Simulation summary

Compound & Space group & Theory & Theoretical density [g cm⁻³] & Nearest-neighbor distance averaged over all atoms [Å] & Unit cell dimension a [Å] & Unit-cell parameter b [Å] & Lattice constant c [Å] & avg. 1NN shell distance (Sb site) [Å] \\
\hline
Ca2Sb2O7 & #2 & r²SCAN & 4.408 & 1.961 & 6.915 & 7.314 & 7.363 & 1.920 \\